Calculated properties

With scalar-relativistic r2SCAN, we obtain for the Ni–Zn pair (neutral atoms, isolated) (lowest electronic state found, relative to the separate atoms) (remark: not checked against measurements) a two-body interaction energy at 0.6 Å separation of 691.5 eV, a two-body interaction energy at 0.7 Å separation of 410.2 eV, a two-body interaction energy at 0.8 Å separation of 246.9 eV, a two-body interaction energy at 0.9 Å separation of 148.1 eV, a two-body interaction energy at 1 Å separation of 90.26 eV and a two-body interaction energy at 1.1 Å separation of 55.49 eV.

Calculations on SiN(C(CH3)(NCH(CH3)2))(CH(CH3)2) adsorbed on the Si-terminated CoSi2(111) surface with rev-vdW-DF2 yield a q_Bader(ads) of 0.00 e, a work function change upon adsorption at one adsorbate per 1.49 nm² of -1.46 eV and a highest adsorbate normal-mode frequency (harmonic approximation) of 3121 1/cm.

With r2SCAN on r2SCAN+rVV10 geometries, we obtain for reacted Ta(NMe2)5 (turned into C10H31N5Ta (with H from the slab, on O)) on a-Al2O3 with OH coverage of 7.2 nm⁻² (coverage 0.45 per nm²) (remark: one small patch, and a learned potential made the glass; the surface is metastable, as it has a lower form; other products may be lower) a change in the vacuum energy level from the adsorbate-free to the adsorbate-covered surface of -0.48 eV.

With RPBE ΔSCF on r2SCAN+rVV10 geometries, we obtain for a C atom (bonded to N and 2 C) of intact adsorbed aniline on bare (0001)-oriented cobalt surface (coverage 1.19 per nm²) (remark: its lab check passed, but had no case like this) a C 1s core-level binding energy relative to EF (calibrated against one experimental peak) of 285.79 eV.

Calculations on rutile TiO2 with 1 Ti replaced by Be and 2 interstitial hydrogen in a supercell of 16 formula units (lowest arrangement found, stress-free, space group P1, the ideal rutile cell's axes a ≤ b) with r2SCAN+rVV10 (remark: this method missed its lab check; the rutile cell is partly reconstructed; the rutile cell can't hold a distortion that may lower it; the cell is polar, so this may be a frozen ferroelectric's response; undoped rutile TiO2 comes out much too soft) yield a wavenumber of the soft transverse optical phonon polarised along a of 84 1/cm, a b-axis soft-mode frequency of 162 1/cm, a soft-mode frequency (E ∥ c) of 78 1/cm, a fraction of the a-axis ionic permittivity due to the soft mode of 0.10, a proportion of the ionic dielectric response along b arising from the soft phonon of 0.41 and a fractional soft-mode contribution to ε_ion along c of 0.32.

With PBEsol + Landauer transport, we obtain for Mn at the Σ3 (111)[1-10] symmetric tilt grain boundary in bcc Mo (substituting for Mo, 2.91 solute atoms per nm²) (remark: the same calculation in r2SCAN missed its lab check on pure metals' clean boundaries; what a magnetic solute adds depends strongly on the functional; the functionals differ on the solute's moment; may not be converged; its magnetic state is unsure) a change in specific resistance relative to the clean grain boundary of 0.049 fΩ m², a specific resistance of 0.821 fΩ m², an electron reflection coefficient R (mean) of 50.7 % and a conductance per area from the Landauer formula of 0.6171 ×10¹⁵ S/m².

With rev-vdW-DF2, we obtain for CHC(ads) on O-precovered Ru(0001) with an O areal density of 11.8 × 10^14 cm⁻² (1.02 nm² cell) a shortest C–Ru bond length between adsorbate and surface of 1.92 Å, a C–C bond distance in the adsorbate of 1.33 Å and an intra-adsorbate C–H bond length of 1.09 Å.

Calculations on C in P63/mmc (graphitic structure, in shear on (0001) along [2-1-10], other stresses relaxed) with r2SCAN+rVV10 yield a change in volume when sheared to 10.9% strain of 0.5 %, a change in volume when sheared to 11.4% strain of 0.6 %, a change in volume when sheared to 12.2% strain of 0.6 %, a change in volume when sheared to 14% strain of 0.7 % and a change in volume when sheared to 17.5% strain of 0.9 %.

With r2SCAN+rVV10, we obtain for the band of the bend of OH bonded to Si (mixed with the motion of the slab's own bonds; the 3rd highest in wavenumber of 3 such; one mode per cell) at the reacting site after the step O-H* + HfCp(NMe2)3 → O-Hf(C5H5)(NMe2)2* + HNMe2 on α-cristobalite SiO2(101) with 4.9 single silanols per nm² (1.6 nm² cell) (remark: not checked against measurements; the product may have lower forms) a per-cell infrared absorption intensity for light polarized normal to the surface of 1.7 km/mol.

Calculations on wurtzite AlN with In on 16.7% of the cation sites ((0001) film at -2% biaxial strain, one quasi-random Al40In8N48 cell, uniform polarization reversal through the layered hexagonal structure) with DFT-PBEsol (remark: the same calculation in r2SCAN+rVV10 missed its lab check; real films switch at far lower fields) yield a homogeneous-switching coercive field from the path's steepest slope, forward of 49.5 MV/cm and an intrinsic coercive field for backward switching, from the steepest slope of the energy path of 49.5 MV/cm.

Calculations on a self-supporting film (orientation (111), thickness 1.11 nm) of Ir in Fm-3m, no. 225 (5 atomic layers, with 7.8 O atoms/nm² adsorbed in an ordered layer on the top face, 300 K, current along [1-21]) with PBEsol + non-self-consistent spin-orbit coupling on rescaled r2SCAN geometries (remark: not checked against measurements) yield a ballistic conductance per unit width at E − EF = -0.2 eV of 19.9 G₀/nm, a ballistic conductance per unit width at E − EF = -0.1 eV of 19.5 G₀/nm, a ballistic conductance per unit width at E − EF = +0.1 eV of 19.4 G₀/nm and a ballistic conductance per unit width at E − EF = +0.2 eV of 18.0 G₀/nm.

With B3LYP-D4/C-PCM, we obtain for the first transition state in the aqueous cleavage of the Si-N bond of SiF2-NH in the ring SiF2NH(SiH2NH)2 (a cluster model of silicon nitride) by HF with H3O⁺ (3 further explicit waters, etchant at 1 mol/L, its parts already together, associative path; at this point: Si-F forms and H transfer) a Si–N distance to the leaving group of 1.695 Å, an imaginary frequency magnitude of 71 1/cm, a length of the forming Si–F bond of 2.834 Å and an angle between the incoming and leaving groups at the reaction center of 73 deg.